{"formula": "a-HfO2 (6.7 OH/nm²)", "case": "reaction Hf(NMe2)4 → HfC8H24N4(H)* (in which the surface's O-H bond parts, with what it took from the surface in brackets; Hf(NMe2)4 = tetrakis(dimethylamido)hafnium) at a full inhibitor layer of butylamine (bound by BuNH2 + OH* → C4H10N* + H2O; 4.2 per nm²), 1.19 nm² cell", "xc": "ωB97M-V//r²SCAN+rVV10", "remark": "not checked against measurements; a product has no bond to the surface, and might desorb; one patch of a glass that a learned potential made", "reaction energy before product desorption, relative to the separated reactants [eV]": 0.01}